| crystal | symmetry | system | theory | remark | result |
|---|---|---|---|---|---|
| reaction 39 NiSi(s) + Ni(iPr-amd)2(g) → 20 Ni2Si(s) + Si3N4(s) + 16 SiC(s) + 17 H2(g) | - | iPr-amd: N,N'-diisopropylacetamidinate | rev-vdW-DF2 | this method missed its lab check, putting depositions too far uphill | ZPE-uncorrected reaction energy (electronic energies only) -6.09 eV; reaction Gibbs energy at 200 °C with all gaseous species at partial pressures of 1 bar -18.01 eV; reaction Gibbs energy at 300 °C with all gaseous species at partial pressures of 1 bar -19.75 eV; reaction Gibbs energy at 400 °C with all gaseous species at partial pressures of 1 bar -21.46 eV |
| EtSH adsorbed on Si(111), with one H on each top Si atom | - | molecular adsorption, coverage 0.87 nm⁻² | r2SCAN+rVV10 | - | closest nonbonded H···H contact between adsorbate and surface 2.31 Å |
| Sc2C | P-3m1 | - | rev-vdW-DF2 | - | highest phonon wavenumber, LO-TO splitting not included 581 cm^-1; zero-point energy 0.055 eV atom⁻¹; lattice vibrational entropy at T = 298 K per mol of formula units 63.6 J/(mol K) |
| an O vacancy near the interface of amorphous SiO2 on amorphous InGaZnO4 | - | 5.6 Å into the amorphous SiO2 from interface 2, at a site bonded to 2 Si | HSE06 hybrid DFT | one site in one model; not converged with the cell's size; this method missed its lab check | thermodynamic transition level ε(+2/0) relative to the valence band maximum of amorphous InGaZnO4 2.31 eV; depth of the (+2/0) defect level below the conduction band edge of amorphous InGaZnO4 0.31 eV; thermodynamic transition level ε(+2/0) relative to the valence band maximum of amorphous SiO2 3.09 eV; depth of the (+2/0) defect level below the conduction band edge of amorphous SiO2 4.38 eV |
| the gas-phase reaction Ni(CO)4 → Ni(CO)3 + CO | - | - | a collision-limit estimate on CCSD(T)//PBE0-D3(BJ) | not checked against measurements; the program warned about an electronic state | log10(k∞,max/s⁻¹) at 200 °C 4.6; log10(k∞,max/s⁻¹) at 300 °C 7.0; log10(k∞,max/s⁻¹) at 400 °C 8.6 |
| Si-N bond scission by aqueous HF in Si(NH2)2F-NHSiH3 (a model cluster for Si3N4) | - | microsolvated by 3 extra waters, 1 mol/L etchant, associative route | ωB97M-V/SMD//B3LYP-D4 | this method missed its lab check | electronic energy of the adduct (third intermediate) referenced to the infinitely separated reactants -160.0 kJ/mol; ΔE_elec(separated reactants → TS4, H transfer) -118.9 kJ/mol; electronic energy change from the separate reactants to the fourth intermediate (adduct) -121.0 kJ/mol; electronic energy of the fifth transition state relative to the separated reactants (H transfer) -105.6 kJ/mol; Eel(INT5, adduct) − Eel(separated reactants) -126.8 kJ/mol; electronic energy of the sixth transition state relative to the separated reactants (Si-N breaks) -104.3 kJ/mol |
| amorphous phase of In-Ga-Zn-O with 1:3:6 cation stoichiometry | - | Ga atom (with a share of the trapped electrons; neighbours O at 1.84, 1.85 and 2.02 Å; nearest metal Ga at 2.51 Å; 1.67 Å from the defect) at an O vacancy (charge 0; the missing O was bonded to 1 In, 2 Ga and 1 Zn; nearest metals Ga at 1.7 Å, Ga at 1.7 Å, Zn at 1.8 Å, In at 2.7 Å and Ga at 3.2 Å) | LAK ΔSCF on r2SCAN geometries | not checked against measurements; a learned potential made the glass | EB(Ga 2p) − ⟨EB(Ga 2p, defect-free film)⟩ 0.17 eV |
| pristine Co(0001) surface | - | reaction MoO2Cl* → MoO2* + Cl* (further dissociation; following MoO2Cl2 → MoO2Cl* + Cl*; the grafted Mo is bonded to four Co of the surface), in-plane supercell area 0.84 nm² | rev-vdW-DF2//r2SCAN+rVV10 | not checked against measurements | net energy change on reaction, ΔE 0.62 eV |
| hexagonal WC (tungsten carbide) | P-6m2 | unsupported 1.75-nm-thick nanosheet with (11-20) faces, made, 12 atomic layers thick, [0001] transport direction, T = 300 K | RPBE on rescaled r2SCAN geometries | not checked against measurements; functionals differ widely on its moments; another spin state competes | ballistic conductance per unit width for a Fermi level shift of -0.2 eV 6.56 G₀/nm; ballistic conductance per unit width for a Fermi level shift of -0.1 eV 6.95 G₀/nm; ballistic conductance per unit width for a Fermi level shift of +0.1 eV 10.0 G₀/nm; ballistic conductance per unit width for a Fermi level shift of +0.2 eV 10.3 G₀/nm |
| rhombohedral ZnInGaO4 (indium gallium zinc oxide) | R3m | Si_{Zn} defect, ordered cell, defect charge +2, defect density 1e20 cm⁻³, relaxation time approximation at 300 K, scattering by free carriers not included | HSE06 (partly with r2SCAN force constants) + T-matrix and Boltzmann transport | the same calculation in r2SCAN missed its lab check on dopants that give free carriers; the defect's scattering is probably a little low; the real, disordered material conducts heat much less well | frequency below which phonons contribute 50% of κL 1.4 THz; phonon mean free path at 50% cumulative thermal conductivity 240 nm |
| bare β-Si3N4(0001) | - | C atom (bonded to 3 H and C) of intact adsorbed EtSH, coverage 0.67 per nm² | HSE06 ΔSCF on r2SCAN+rVV10 geometries | not checked against measurements; the surface is metastable, as it has a lower form; at best metastable, as a reacted form is lower | ΔEB(C 1s) relative to C bonded to 3 H and C in C2H5SH(g) 0.05 eV |
| Ga2O3 in the amorphous state | - | Ga atom (bonded to 4 O; to 5 O without the defect; 2.97 Å from the defect) at an O vacancy (charge +2; the missing O was bonded to 3 Ga; nearest metals Ga at 2.0 Å, Ga at 2.1 Å, Ga at 2.7 Å, Ga at 3.0 Å and Ga at 3.0 Å) | r2SCAN meta-GGA | not checked against measurements; a learned potential made the glass; without the cell's charged background, about 0.2 eV higher per unit of positive charge; with the core hole its sign may differ | initial-state chemical shift of the Ga 1s binding energy from its mean in the defect-free film 0.43 eV; Ga 1s BE shift (initial state only, same atom, defective minus pristine) 0.49 eV |
| Si at the [1-10]-tilt Σ11 (113) symmetric grain boundary in fcc Rh | - | replacing Rh, 2.78 solute atoms per nm² | r2SCAN meta-GGA | - | closest Si-Rh approach 2.42 Å; q_Bader(Si solute) 0.76 e; GB expansion along the plane normal, referenced to the clean GB -0.04 Å |
| pristine W(110) | - | reaction Mo(cht)(CO)3 → Mo(cht)(CO)2* + CO* (Mo(cht)(CO)3 = tricarbonyl(cycloheptatriene)molybdenum) at a full inhibitor layer of 3-hexyne (bound by hexyne → C6H9* + ½ H2; 3.4 per nm²), less one molecule per cell,, A = 1.48 nm², P = 10 Pa | transition-state theory on optB88-vdW//r2SCAN+rVV10 | not checked against measurements; a spectator ligand has slipped on or left its metal; from a constrained structure, not a true saddle; the rate leaves out the wait in a deeper state, so may be far too fast; the top may be a constrained point on the way into the layer; with estimated vibrations | log10(r_net / s⁻¹) per site at 150 °C, competing reactions neglected 0.0; log10(r_net / s⁻¹) per site at 250 °C, competing reactions neglected -0.9; log10(r_net / s⁻¹) per site at 350 °C, competing reactions neglected -1.5 |
| amorphous phase of In-Ga-Zn-O with 1:3:2 cation stoichiometry | - | In atom (neighbours O at 2.05, 2.07, 2.14, 2.15 and 2.40 Å; nearest metal In at 3.35 Å; 4.3 Å from the defect) at an O vacancy (charge +1; the missing O was bonded to 2 Ga and 1 Zn; nearest metals Ga at 1.7 Å, Ga at 1.8 Å, Zn at 2.0 Å, Ga at 2.7 Å and Zn at 3.4 Å) | HSE06 on r2SCAN geometries | a learned potential made the glass; this form is never the stable one in HSE06 | s-projected atomic spin population (PAW sphere) 0.002 electrons; p-projected spin density integrated over the atomic PAW sphere 0.001 electrons; d contribution to the atomic spin moment inside the PAW sphere 0.000 electrons |
| alpha-cristobalite SiO2 (101) surface, single silanol coverage 4.9 /nm² | - | reaction Hf-O-H* + SiH(NMe2)3 → Hf-O-SiH(NMe2)2* + HNMe2 (next cycle's ligand exchange; following O-H* + HfCl4 → O-HfCl3* + HCl and then O-HfCl3* + H2O → O-HfCl2(OH)* + HCl and then O-HfCl2(OH)* + H2O → O-HfCl(OH)2* + HCl and then O-HfCl(OH)2* + H2O → O-Hf(OH)3* + HCl; the grafted Hf is bonded to one O and one OH of the surface), in-plane supercell area 1.63 nm² | RPBE//r2SCAN+rVV10 | r2SCAN+rVV10 missed its lab check on barriers | barrier height referenced to the adsorbed state 0.61 eV; ETS − E(separated reactants) 0.91 eV; Ea,rev (from adsorbed products) 1.14 eV; ΔE‡_overall, largest rise from any state to a subsequent one, desorption step included 0.96 eV |
| an adlayer of IrCp on Ir(211) | - | 1.82 nm² cell | rev-vdW-DF2 | not checked against measurements | ΔEf per adsorbate at 0.5 nm^-2 vs. Ir(s), CH4(g), H2(g), mean 3.76 eV; ΔEf per adsorbate at 1.1 nm^-2 vs. Ir(s), CH4(g), H2(g), mean 3.81 eV; ΔEf per adsorbate at 1.6 nm^-2 vs. Ir(s), CH4(g), H2(g), mean 3.90 eV; ΔEf per adsorbate at 2.2 nm^-2 vs. Ir(s), CH4(g), H2(g), mean 3.93 eV; ΔEf per adsorbate at 2.7 nm^-2 vs. Ir(s), CH4(g), H2(g), mean 4.08 eV; ΔEf per adsorbate at 3.3 nm^-2 vs. Ir(s), CH4(g), H2(g), mean 4.31 eV |
| gaseous Ru(CO)4(PH3) | - | name: tetracarbonyl(phosphine)ruthenium | ωB97X-D3(BJ) | - | zero-point vibrational energy 1.682 eV |
| gaseous ZnCl(dmp) | - | name: chloro(3-dimethylaminopropyl)zinc | binary-encounter-Bethe (BEB) theory on Hartree-Fock orbitals with an ωB97M-V threshold | not checked against measurements | Maxwellian electron-impact ionization rate coefficient at Te = 2 eV 4.7e-16 m³/s; Maxwellian electron-impact ionization rate coefficient at Te = 3 eV 3.8e-15 m³/s; Maxwellian electron-impact ionization rate coefficient at Te = 5 eV 2.5e-14 m³/s; Maxwellian electron-impact ionization rate coefficient at Te = 10 eV 1.3e-13 m³/s |
| bare Pnma-NiSi(010) (b < a, c) | - | reaction SiMe3(NMe2) → SiMe3* + NMe2* (SiMe3(NMe2) = (dimethylamino)trimethylsilane), in-plane cell area 1.13 nm² | RPBE//r2SCAN+rVV10 | r2SCAN+rVV10 missed its lab check on barriers; the slab has a lower form | surface reaction barrier starting from the adsorbed state 1.08 eV; energy of the transition state with respect to the separated reactants 1.38 eV |
| Au | Fm-3m | H migration by the interstitial mechanism | r2SCAN meta-GGA | this method missed its lab check on activation energies | Em (3D diffusion, without ZPE) 0.17 eV; 3D migration energy barrier Em with zero-point correction 0.14 eV |
| crystalline ScF3 | Pm-3m | etch reaction ScF3(s) + 2 HCl(g) → ScFCl2(g) + 2 HF(g) | rev-vdW-DF2//r2SCAN+rVV10 | only r2SCAN+rVV10 has a lab check's verdict | energy of the overall reaction per atom removed 3.60 eV |
| cubic Y2O3 | Ia-3 | S on O's site, in the growth that favours it most, with chemical potentials relative to the elements of -4.68 eV for S and -6.46 eV for O | r2SCAN with HSE06 band edges | not checked against measurements | energy of formation for net charge +2 with the electron chemical potential at the VBM -1.20 eV; energy of formation for net charge 0 with the electron chemical potential at the VBM 2.14 eV; E_form (EF at midgap) 2.14 eV |
| gaseous WO(OH) | - | name: hydroxooxotungsten | ωB97M-V without VV10//ωB97X-D3(BJ) | not checked against measurements | static electronic polarizability (αxx + αyy + αzz)/3 7.64 Å^3 |
| O-deficient, N-doped monoclinic ZrO2 (P21/c), 6.25% of anion sites holding N and 3.12% of O sites empty for charge neutrality | - | relaxed lattice, Zr32O58N4 simulation cell | r2SCAN meta-GGA | not checked against measurements; the polar phase is strongly distorted; a more distorted form of the stress-free polar phase is lower | ΔE vs. Pca2_1 -70.9 meV per formula unit |
| gaseous Ta(O)H | - | name: hydridooxotantalum | B2GP-PLYP-D3(BJ)//ωB97X-D3(BJ) | not checked against measurements; a ground state's spin is unsure | vertical IE 7.69 eV; adiabatic IE 7.61 eV |
| clean ruthenium (0001) surface | - | ordered monolayer of the thiol C6H6S (R-SH → RS* + ½ H2, R = phenyl), surface density 3.97 molecules per nm², 2 in each cell | BEEF-vdW on rev-vdW-DF2 geometries | not checked against measurements | energy of reaction per attached molecule starting from the unfunctionalised substrate and the gas (negative if downhill) -2.01 eV; Φ_bare 5.24 eV |
| 4H-silicon carbide | - | Cr_{Si} defect, 4H polytype, charge 0, spin 1, on the quasi-cubic site of Si, about C3v symmetry, nucleus: C with 4 Si at 1.89 to 1.90 Å, 3.11 Å from the atom with the most spin | DD-PBE0 on HSE06 geometries | - | ¹³C Fermi contact term a -0.53 MHz; axial component b of the carbon-13 hyperfine tensor (A∥ = a + 2b) 0.86 MHz; atomic spin population (Voronoi partitioning) -0.006 electrons |
| gaseous Ta(NtBu)(NH2)2 | - | name: diamido(tert-butylimido)tantalum | PBE0-D3(BJ)//ωB97X-D3(BJ) | not checked against measurements | vertical IE 6.80 eV; adiabatic IE 6.22 eV; EA_v 0.38 eV; adiabatic EA 0.44 eV; anion vertical detachment energy 0.44 eV |
| SiO2/Si(001) (model 3) | - | interstitial H (charge +1; 8.3 Å into the Si from the interface; nearest its centre are H at 0.0 Å, Si at 1.6 Å and Si at 1.6 Å) in a stack | PBEsol on HSE06 geometries | atoms' shifts narrowly missed their lab check; one small model of the interface | mean initial-state Si 2p core-electron binding energy shift (ΔCEBE) induced by the defect on 2 atoms lying 3.9 Å from its centre 0.32 eV; initial-state Si 2p binding energy shift due to the defect, for a single atom 4.0 Å from the defect centre 0.31 eV; mean initial-state Si 2p core-electron binding energy shift (ΔCEBE) induced by the defect on 2 atoms lying 4.1 Å from its centre 0.30 eV |
| H_i near the Si3N4/GaN interfaces (polar faces of GaN) | - | 0.0 Å into the amorphous Si3N4 from interface 2, the N face, (000-1), of GaN against Si3N4, bonded to 1 N at charge +1, bonded to 1 N at charge -1 | TASK | one site in one model; shallow levels aren't counted; the defect moves or rebonds away from this site; the H stays a proton, with its electrons on the stack's own atoms | energetically favoured charge state with EF at the top of the GaN valence band 1 e; thermodynamically stable charge state at EF = E_CBM in GaN -1 e |
| amorphous phase of In-Ga-Zn-O with 4:1:1 cation stoichiometry | - | In atom (bonded to 6 O; 3.40 Å from the defect) at an O vacancy holding one H (charge -1; as H on metal; the missing O was bonded to 1 In and 2 Ga; nearest metals Zn at 1.7 Å, In at 1.8 Å, In at 2.3 Å, In at 2.4 Å and Ga at 3.5 Å) | LAK on r2SCAN geometries | such values missed their lab check, which had only other elements; a learned potential made the glass; metals trap two of the electrons, and in HSE06 such forms are almost never as stable as charge +1; the sign means little, as η is near 1 | C_Q(¹¹⁵In) 114 MHz |